DFT results

MoNb4C2N3 (No. 187) by r2SCAN+SOC => cell volume per atom 10.9 A^3/atom
cesium yttrium oxide (CsYO2) (No. 166) by PBEsol => n∞ (orientational average) 2.040, birefringence n∥ − n⊥ relative to the optic axis -0.050